First-principles data

Task: estimate the GGA-PBEsol result for SrPb4O5 in No. 12 (remark: doubtful).
Answer: hole eff. mass (directional harmonic avg.) 0.655 mₑ

Q: What does HSE06+D3 give for LiTlBr2Cl2 in Cm?
A: The electron band mass is 0.45 mₑ.